Within DFT-HSE06, the point defect Mn_Ga in zincblende GaAs (charge 0, spin 2, about C3v symmetry, nucleus: As with 4 Ga at 2.45 to 2.46 Å, 6.2 Å from the atom with the most spin, mean of 3 alike) (remark: the isotropic part lacks core polarization; in a test radical the isotropic part was over 25% off the all-electron value) is found to have a ⁷⁵As hyperfine principal component A1 (ordered by increasing magnitude) of -1.98 MHz, a ⁷⁵As principal hyperfine coupling constant of intermediate magnitude of 5.75 MHz and an arsenic-75 hyperfine tensor eigenvalue with the largest absolute value of 5.84 MHz.